Simulation summary

- (100)-oriented Hf5C4N surface [C2/m], slab thickness = 9.4 Å: HISS (remark: doubtful: it includes the strain energy of another functional's geometry) surface energy γ 4.67 J m-2